Computed values

r²SCAN+rVV10 gives a loss peak (mostly the umbrella of CH3 bonded to Si) in the infrared difference spectrum (after less before, reacting groups only, field normal to the surface, 20 cm-1 line width) of the step O-SiMe3* + MgCp2 → O-Mg(C5H5)* + Si(C5H5)Me3 (earlier: SiMe3(NMe2) binds at O-H and loses NMe2 as HNMe2) on α-cristobalite SiO2(101) with 4.9 single silanols per nm² (1.6 nm² cell) (remark: not checked against measurements; the product may have lower forms) an infrared intensity lost (per cell, as that of one line of the same height) of 15 km/mol.